DFT results

We ran DFT (r2SCAN) on an isolated Ta impurity in FeB-type HfB [Pnma] and found that its solution enthalpy ΔH_sol of tantalum is -0.17 eV, its solution energy of Ta referenced to its chemical potential at saturation is 0.00 eV and its relaxation volume of the Ta solute is -3.9 Å3.